Computed values

Task: estimate the GGA-PBEsol result for MgOSc2 (space group R-3m, #166).
Answer: volume 16.9 Å³ per atom

Task: estimate the r2SCAN+D3(BJ) result for a two-dimensional structure of InSb2Te4 (bilayer, parallel stacking, Te over Sb).
Answer: lattice constant a 4.288 Å, mean distance to the nearest neighbour 3.028 Å, height between the outermost atoms 25.02 Å and spacing of the two layers' centres 14.03 Å

Task: estimate the r²SCAN result for YInN (space group P3m1) (2 + 2 superlattice).
Answer: calculated band gap 0.00 eV

Q: What does MN12-SX give for CuHf2Pd (space group P4mm, #99) ((1+1) SL)?
A: The density of states within about 0.4 eV of the Fermi level is 0.402 states/eV per atom.